crystal, system, method, remark, stable charge across the gap of bixbyite In2O3 [e]
Ge on In's site with added H near the interface of amorphous Al2O3 on bixbyite In2O3(001), 3.7 Å into the bixbyite In2O3 from interface 1, r2SCAN meta-GGA, one site in one model; shallow levels aren't counted, 2